First-principles data

Crystal	System	Theory	Remark	Lattice constant a [Å]	Lattice constant c [Å]
wurtzite Zn0.67Mg0.33O with In on 8.33% of the cation sites and compensating vacancies on 4.17% of the cation sites	stress-free, one quasi-random Zn26Mg16In4O48 cell	r²SCAN	not checked against measurements	3.329	4.987